Mg3Pd4Al2 (P-3m1, trigonal), silver substitutional on palladium (Ag_{Pd}) (8-fold site), 1/16 substitution by N12 (remark: doubtful: it includes the strain energy of another functional's geometry) => substitution energy 1.35 eV
Ca2PtAu (Amm2), Zr substituting for Ca (next to 4 Au and 3 Pt), 1 in 12 by r2SCAN => D(E) averaged from about 0.4 eV below to about 0.4 eV above E_F 0.434 states/eV per atom
La2Al2Ge (Cmcm, orthorhombic), neutral lanthanum vacancy (V_{La}) (12-fold site), 30-atom cell, μ_i = μ_i(pure element) by PBEsol => defect formation enthalpy ΔH_f 3.80 eV
TaCuGe (Pnma, orthorhombic), (001) face, film thickness 11.1 Å by PBEsol => surface energy per unit area 2.18 J m⁻²